First-principles data

ZnAgSr (P-62m) was studied in vdW-DF2 (remark: doubtful: it relaxed to a cell whose proportions differ from the given one's by over 8%), where its heat of formation equals -0.42 eV per atom.
MgCu2GeTe4 (I-4) was studied in DFT (PBEsol), where its heat of formation equals -0.22 eV per atom.